First-principles data

When Mg9P20PtSi10 in I-4, No. 82 is calculated with r²SCAN, the density is 2.66 g/cm³, the energy above competing phases is 42 meV/atom and the cohesive energy is 3.88 eV/atom.
When CuO4Os in P2/c, No. 13 is calculated with r²SCAN, the density is 8.40 g/cm³, the energy above competing phases is 18 meV/atom, the cohesive energy is 4.86 eV/atom and the states at Fermi level is 0.31 per eV per atom.
When As2KOTi2 in P4/mmm, No. 123 is calculated with r²SCAN, the density is 4.13 g/cm³, the energy above competing phases is 14 meV/atom, the cohesive energy is 4.67 eV/atom and the states at Fermi level is 0.39 per eV per atom.
When Mg15V2O18 in C2 is calculated with r2SCAN+U, the density is 3.78 g/cm³ and the energy above competing phases is 20 meV/atom.
When Ba2Ir2Mg in Immm, No. 71 is calculated with r2SCAN+rVV10, the density is 8.84 g/cm³, the cohesive energy is 4.47 eV/atom and the states at Fermi level is 0.421 per eV per atom.
When NbBO4 in I41/amd is calculated with r²SCAN, the density is 5.23 g/cm³, the energy above competing phases is -53 meV/atom and the cohesive energy is 6.80 eV/atom. Experiment gives it a density of 5.27 g/cm³ (zircon type, X-ray density).
When ZrSiTe (zirconium silicon telluride) in P4/nmm, No. 129 is calculated with r²SCAN, the density is 5.87 g/cm³, the energy above competing phases is -36 meV/atom, the cohesive energy is 5.10 eV/atom and the states at Fermi level is 0.23 per eV per atom. As measured, it has a density of 6.309 g/cm³ (tetragonal, X-ray density from lattice parameters).
We ran r²SCAN on SrCu7Mn4Ge4PSe15 in P1 and found that its density is 5.08 g/cm³, its energy above competing phases is 85 meV/atom and its cohesive energy is 3.59 eV/atom.